Calculated properties

Q: What does DFT (PBEsol) give for a cobalt substitutional (Co_Ir) in Ir (remark: it may have changed its form; this method missed its lab check)?
A: The change in formation energy at -2% biaxial strain in the (111) plane is -282 meV and the change in formation energy at +2% biaxial strain in the (111) plane is 179 meV.

Q: What does DFT (PBEsol) give for a rhenium substitutional (Re_Au) in Au (remark: it may have changed its form; this method missed its lab check)?
A: The change in formation energy at -2% biaxial strain in the (111) plane is -75 meV.